DFT results

Within r2SCAN+SOC, Ba2ZnAl in Imm2 (-1.5% biaxial strain in the (100) plane) (remark: doubtful: the k-mesh, or the interpolation on it, may be too coarse) is found to have a near-Fermi-level density of states (DOS, window half-width ≈ 0.2 eV) of 0.758 states/eV per atom and a ⟨v_F⟩ of 3.781 10⁵ m/s.